formula & symmetry & theory & remark & total-energy difference E − E_P1 [meV per atom] \\
\hline
trigonal AlSe$_2$ & P-3m1 & PBEsol+D3(BJ) & doubtful: it includes the strain energy of another functional's geometry & -11.95 \\
trigonal ZrSeTe & P3m1 & DFT-LDA & doubtful: it includes the strain energy of another functional's geometry & -8.09 \\
monoclinic MoSeTe & C2/m & DFT-LDA & doubtful: it includes the strain energy of another functional's geometry & -54.14 \\
fluorite-type silica & - & MACE-MPA-0+D3(BJ) (machine-learned potential) & - & 986.5 \\